compound & space group & case & functional & remark & result \\
\hline
TiW2CN2 & P-6m2 & - & PBEsol & without LO-TO splitting & maximum zone-center phonon frequency (no LO-TO splitting) 720 cm^-1 \\
MnZnPd2 & Pmmm & (110) surface, 6.7 Å film & RPBE & doubtful: it includes the strain energy of another functional's geometry & surface energy γ 1.21 J/m^2 \\